Compound; Symmetry; Functional; Remark; Reciprocal of the direction-averaged inverse hole effective mass [m_0]
CaPbCdO2Cl2; Cm, no. 8; mBJ; doubtful; 2.469